Calculated properties

Calculations on Sb6S4Te5 (Cm) with LDA (remark: doubtful: the gap is so narrow that the bands may be inverted) yield a direction-averaged hole mass m_h (harmonic mean) of 0.199 m₀.

With rSCAN, we obtain for SrHBr2 (Pm) a direction-averaged hole mass m_h (harmonic mean) of 4.049 m₀.

Calculations on Mg2Cd2STe3 (Cm) with TASK yield a direction-averaged hole mass m_h (harmonic mean) of 0.463 m₀.

Calculations on K2CdSnS4 (I-42m) with TASK yield a direction-averaged hole mass m_h (harmonic mean) of 1.296 m₀.

With rVV10, we obtain for NiCO5 (P1) (remark: doubtful: the run may have ended in a false, metastable or unconverged electronic or spin state) a direction-averaged hole mass m_h (harmonic mean) of 2.283 m₀ and a largest local magnetic moment (spin contribution) of 1.141 μB.

Calculations on MgB2S4 (I4/m) with r²SCAN yield a direction-averaged hole mass m_h (harmonic mean) of 0.666 m₀.

With GGA-PBEsol, we obtain for Ba2HfOS3 (Immm) a direction-averaged hole mass m_h (harmonic mean) of 0.599 m₀, a Hill-averaged shear modulus G_H of 38.18 GPa, a VRH-averaged elastic modulus E of 98.06 GPa, a Poisson's ratio (Hill) of 0.284 and a longitudinal acoustic velocity (polycrystalline average) of 4.708 km/s.

With HSE06+D3(BJ), we obtain for YPSe4 (P-1) (remark: doubtful) a direction-averaged hole mass m_h (harmonic mean) of 1.061 m₀.